Calculated properties

We ran PBEsol+DMFT on D1a TiCu4 (biaxial ε_∥ = +1.5%, (001) plane) and found that its largest persistent d-electron local moment in the paramagnet is 0.228 Bohr magnetons, its maximum short-time (τ = 0) d-shell moment is 1.685 Bohr magnetons and its quasiparticle mass enhancement 1/Z is 1.193.
We ran revTPSS on Ag2PbMo2O8 (R-3m) (remark: doubtful: it includes the strain energy of another functional's geometry) and found that its E_f is -1.31 eV atom⁻¹.
When Hf3TiC2S2 (P-3m1, No. 164) (P-3m1-type order, 20% pairs of dissimilar atoms) is calculated with PET-MAD-S 1.6 (machine-learned potential), the compression modulus is 160 GPa.
We ran mBEEF on ScPt2Sn (Cmcm, No. 63) (remark: doubtful) and found that its density of electronic states g(E) within roughly 0.2 eV on either side of the Fermi level is 0.373 states/eV per atom.